[DFT-PBEsol] BaSrPb2Br2 (R-3m), 2:2 superlattice: calculated electronic band gap = 0.00 eV
[DFT-HSE06] Nb6CoRh (P-4m2), 2:2 superlattice: calculated electronic band gap = 0.00 eV
[r2SCAN+rVV10] Ge4SeSTe2 (Pm), 1:1 superlattice (remark: doubtful: the cells may differ in a second way, such as a distortion that only some of them made, so their differences needn't come from the stated change): calculated electronic band gap = 0.17 eV
[DFT-r2SCAN] HfZrCdC (C2/m), 2:2 superlattice: calculated electronic band gap = 0.00 eV
[LAK] NiAgIn4 (P4/nbm), 1 + 1 superlattice: calculated electronic band gap = 0.00 eV
[DFT-HSE06] A15 Cr3Ge: calculated electronic band gap = 0.00 eV; vs experiment: band gap 0 eV (A15, a metal, no gap)
[N12-SX] lead(IV) sulfide (PbS2) (I4/mcm): calculated electronic band gap = 0.69 eV
[DFT-PBEsol] Pt3Rh3Mg4In2 (Pmma), 2:2 superlattice: calculated electronic band gap = 0.00 eV